First-principles data

* TaN [P-6m2], unsupported Ø 0.62 nm nanowire with [0001] axial orientation, made, 8-atom Ta₄N₄ repeat unit: RPBE on rescaled r²SCAN geometries (remark: partly reconstructed from the ideal cut) largest atomic moment, m_max 0.28 Bohr magnetons, lowest signed atom-resolved magnetic moment (positive along the largest moment) -0.28 Bohr magnetons, signed sum of atomic magnetic moments in the 8-atom cell 0.00 Bohr magnetons